When the As-for-Ge or As-for-Si substitution at the heterointerface of SiO<sub>2</sub> on (001)-oriented Si<sub>0.5</sub>Ge<sub>0.5</sub> (1.62×10¹⁴ per cm²) is calculated with HSE (remark: energies inside the oxide are probably several eV too high; an idealized interface; this method failed its lab check), the energy relative to the main interface site (in place of Ge, in the interior of Si0.5Ge0.5) is 0.03 eV, the energy relative to the main interface site (in place of Ge, in the second atomic layer of Si0.5Ge0.5) is 0.00 eV and the energy relative to the main interface site (in place of Si, in the interior of SiO2) is 6.10 eV.

We ran HSE on Ge substituting for Si at the WSi<sub>2</sub>(110)/Si(001) interface (1.12×10¹⁴ per cm²) (remark: an idealized interface; the same calculation in r2SCAN failed its lab check) and found that its energy relative to the main interface site (in place of Si, in the interior of Si) is 0.12 eV, its energy relative to the main interface site (in place of Si, in the third atomic layer of Si) is 0.09 eV, its energy relative to the main interface site (in place of Si, in the first atomic layer of Si) is 0.00 eV and its energy relative to the main interface site (in place of Si, in the interior of WSi2) is 0.83 eV.